La11Mg9Ni4 (Cmmm) was studied in DFT (r2SCAN), where its N(E_F) equals 0.85 per eV per atom.